Calculated properties

When a surface Zn atom (bonded to 4 O, and to N of the adsorbate; 0.7 Å below the adsorbate-free surface's top heavy atom) beside the adsorbed product of the step O-H* + Sn(NMe2)4 → O-Sn(NMe2)3* + HNMe2 on hydroxylated wurtzite ZnO(0001), with 5.6 bridging OH per nm² (coverage 0.92 per nm²) is calculated with PBEsol ΔSCF on r2SCAN+rVV10 geometries (remark: its lab check passed, but had no case like this; the slab has an unscreened polarization field; the slab's own field lowers the top's lines by roughly 0.2 eV against the substrate's; the product may have lower forms), the zinc 2p3/2 core-electron binding energy shift (ΔCEBE) from the same level in the substrate is -0.03 eV. When a pair made of a carbon vacancy defect and an oxygen dopant on a carbon site (v_C–O_C) in 4H-SiC [P63mc, No. 186] (4H polytype, charge +1, spin 1/2, on the hexagonal site of C and the quasi-cubic site of C, about Cs symmetry, nucleus: C with 4 Si at 1.87 to 2.03 Å, 3.42 Å from the atom with the most spin, mean of 2 alike) is calculated with DD-PBE0 on HSE06 geometries, the ¹³C Fermi contact term a is 33.8 MHz, the axial component b of the carbon-13 hyperfine tensor (A∥ = a + 2b) is 5.09 MHz and the Voronoi spin population of the atom is 0.052 electrons.